Calculated properties

formula & space group & system & functional & remark & result \\
\hline
oxygen vacancy (V_O) close to the interface of SnO(001) with amorphous Al2O3 & - & interface 2, depth 3.8 Å into a-Al2O3, 3 aluminum neighbors & TASK & one site in one model; one charge is only metastable; the same calculation in HSE06 missed its lab check & transition level above valence band of SnO (+1/0) -0.40 eV \\
a 6-atom Fe cluster on Co(0001) & - & lowest form found, unreacted with the surface & r2SCAN+rVV10 & this method missed its lab check & binding energy per atom against isolated adatoms (positive if bound) 0.28 eV; energy to detach one atom as an isolated adatom 0.33 eV; energy per atom relative to the bulk metal 0.52 eV; binding energy per atom against free atoms (positive if bound) 4.37 eV; energy to split into adsorbed clusters of 4 and 2 atoms 0.58 eV; energy to split into adsorbed clusters of 3 and 3 atoms 0.42 eV \\
bare Mo(110) & - & C atom (bonded to H, 2 C and Ru, and to Mo of the surface) of intact adsorbed RuCp2, coverage 0.89 per nm² & RPBE ΔSCF on r2SCAN+rVV10 geometries & not checked against measurements; partly dissociated, with a bond stretched by over 18% & core-level C 1s binding-energy shift (relative to C bonded to H, 2 C and Ru in gaseous RuCp2, after adding the adsorbate-free surface's work function) -1.17 eV \\
Si2CN4 & Aea2 & Sb on C's site & HSE06 & this method missed its lab check on levels & emission width at 300 K (electron capture at charge 0) 0.61 eV \\
titanium aluminide & P4/mmm & L1_0 structure, uniaxial compression along [110], other stresses relaxed & r2SCAN & past the first instability in r2SCAN & volume change (at 14% compressive strain) -7.3 %; volume change (at 16% compressive strain) -8.5 %; volume change (at 18% compressive strain) -10.2 %; volume change (at 20% compressive strain) -11.4 %; volume change (at 22% compressive strain) -12.6 %; volume change (at 24% compressive strain) -14.1 % \\
amorphous Ga-Zn-O with Ga:Zn = 1:5 & - & Zn atom (bonded to 4 O; 3.28 Å from the defect) at interstitial H (charge +1; as a hydroxyl; nearest metals Zn at 2.3 Å, Zn at 2.4 Å, Zn at 2.4 Å, Ga at 2.6 Å and Zn at 3.1 Å) & r2SCAN & not checked against measurements; a learned potential made the glass; includes a lasting rearrangement of the glass; without the cell's charged background, about 0.2 eV higher per unit of positive charge; with the core hole its sign may differ & initial-state Zn 1s binding-energy shift (relative to its element's mean in the defect-free film) -0.35 eV; initial-state Zn 1s binding-energy shift (relative to the same atom without the defect) 0.00 eV \\
OH-terminated α-cristobalite SiO2(101) with 4.9 single Si-OH groups per nm² & - & band of the C-C stretch of CH3 bonded to C (one mode per cell) at the reacting site after the step O-SiMe3* + ZnEt2 → O-ZnEt* + SiMe3Et (earlier: SiMe3(NMe2) binds at O-H and loses NMe2 as HNMe2), in-plane cell area of 1.6 nm² & PBEsol & the product may have lower forms & mean length of the stretching bonds 1.528 Å \\
amorphous In-Ga oxide (In:Ga = 1:2) & - & O atom (neighbours Ga at 1.82 Å (which has 4 O), Ga at 1.85 Å (4 O), In at 2.16 Å (6 O); 3.89 Å from the defect) at an O vacancy (charge +2; the missing O was bonded to 1 In and 2 Ga; nearest metals Ga at 2.1 Å, Ga at 2.2 Å, In at 2.9 Å, In at 3.3 Å and Ga at 3.4 Å) & LAK with a full core hole on r2SCAN geometries & such values missed their lab check; a learned potential made the glass & shift of the onset of the O K-edge absorption (relative to the same atom without the defect) 0.32 eV; shift of the centroid of the O K-edge absorption (relative to the same atom without the defect) -0.40 eV \\
adsorbate-free TiN(100) & - & one impact of a neutral 25 eV F atom, impacting along the normal, in-plane distances 1.08 Å from the uppermost N and 1.12 Å from Ti 0.2 Å below the top, at 0 K, when the force on the projectile peaks & PBEsol on r2SCAN geometries & not checked against measurements; one trajectory, not a mean & potential energy (relative to the slab at rest and the projectile far away) 10.14 eV \\
intermediate of the gas-phase addition MoO2(acac)2 + BH3 → MoH(O)(BH2O)(acac)2 & - & singlet, with both the old and the new bonds; acac: acetylacetonate & ωB97M-V//ωB97X-D3(BJ) & not checked against measurements & enthalpy at 298 K relative to the separated reactants -83.1 kJ/mol \\
a-InGaZnO (In:Ga:Zn = 2:3:1) & - & O atom (bonded to 1 In and 2 Ga at 1.83 to 2.19 Å), defect-free quenched configuration #8 & LAK on r2SCAN geometries & such values missed their lab check; a learned potential made the glass & quadrupole coupling C_Q of ¹⁷O 4.83 MHz \\
ordered Hf0.5Zr0.5O2 & Pc & complex of a gallium dopant on a hafnium site and the hydrogen interstitial, polar orthorhombic phase, Hf and Zr in alternate (001) planes, charge +1, spin 1/2, about C1 symmetry, nucleus: O with 2 Hf at 2.10 to 2.18 Å, 1 Zr at 2.25 Å and 1 O at 2.27 Å, 2.27 Å from the atom with the most spin & PBEsol on HSE06 geometries & a lower, rearranged state exists & isotropic ¹⁷O hyperfine coupling a -37.3 MHz; axial ¹⁷O hyperfine coupling b (A∥ = a + 2b) -57.8 MHz; quadrupole coupling eQVzz/h of ¹⁷O -4.87 MHz; net spin on the atom (in its Voronoi cell) 0.370 electrons \\
gaseous Mo(C2H4)(CO)5 & - & name: pentacarbonyl(ethylene)molybdenum & G0W0@ωB97X-D3(BJ)//ωB97X-D3(BJ) & not checked against measurements & binding energy of occupied level 1 (counted from the highest, with levels of like energy grouped) 7.8 eV; binding energy of occupied level 2 (counted from the highest, with levels of like energy grouped) 8.1 eV; binding energy of occupied level 3 (counted from the highest, with levels of like energy grouped) 11.0 eV; binding energy of occupied level 4 (counted from the highest, with levels of like energy grouped) 13.5 eV; binding energy of occupied level 5 (counted from the highest, with levels of like energy grouped) 13.6 eV; binding energy of occupied level 6 (counted from the highest, with levels of like energy grouped) 14.4 eV \\
clean Si(111) (2×2) reconstructed with adatoms & - & reaction GeCl4(g) → GeCl3* + Cl* (dissociative adsorption; GeCl3 goes to the Si rest atom and Cl to the Si adatom) at an adatom and the nearest rest atom (bare Si and bare Si), in-plane supercell area of 1.54 nm² & r2SCAN+rVV10 & its k-points omit Γ, so the gap may be too wide & highest occupied level of the slab (before the step, relative to vacuum) -5.13 eV; lowest unoccupied level of the slab (before the step, relative to vacuum) -4.33 eV; highest occupied level of the slab (after the step, with any gaseous product gone, relative to vacuum) -5.54 eV; lowest unoccupied level of the slab (after the step, with any gaseous product gone, relative to vacuum) -4.83 eV \\
oxygen vacancy in amorphous indium–tin–zinc oxide (In:Sn:Zn atomic ratio 1:1:1) & - & per-site values, averaged & HISS + transition-state theory with r2SCAN prefactors & a learned potential made the glass; not checked against measurements; only 9 of 24 sites gave a value; in r2SCAN it would probably ionise first at most sites; a larger cell would probably lower r2SCAN's barrier at most sites & log10 of the lowest-barrier hop's rate per second (charge 0, the vacancy moves, at 100 °C) -11.0; log10 of the lowest-barrier hop's rate per second (charge 0, the vacancy moves, at 250 °C) -3.9; log10 of the lowest-barrier hop's rate per second (charge 0, the vacancy moves, at 400 °C) 0.1 \\
gas-phase dissociation Zr(OMe)4(OMe2)⁻ (in loosely held pieces) → Zr(OMe)3(OMe2) + OCH3⁻ & - & - & ωB97M-V//ωB97X-D3(BJ) & not checked against measurements & dissociation energy at 0 K 4.39 eV \\